Calculated properties

hexagonal AuInY (P-62m), (10-10) facet, 19.8 Å thick layer by DFT (LDA) -> work function 3.27 eV
monoclinic MgRu₅Y₆ (C2/m), Pd substituting for Ru (Pd(Ru)) (site 3 of 3), substituted fraction x = 1/10 by DFT (r2SCAN) -> lattice constant a 8.470 Å, lattice constant b 14.60 Å, lattice constant c 4.876 Å, mean distance from the doped site to its 8 nearest neighbours 2.989 Å, change in volume per atom 0.694 %
orthorhombic MgO₅Zn₄ (Immm), (010) facet, 6.4 Å thick layer by DFT (LDA) (remark: doubtful: the cell isn't fully relaxed) -> surface energy 0.98 J/m²
Sr2Mg4InGe3 (P-4m2), neutral Ge vacancy (4-fold site), 30-atom cell, from the pure elements by r2SCAN+D3(BJ) -> formation energy 1.41 eV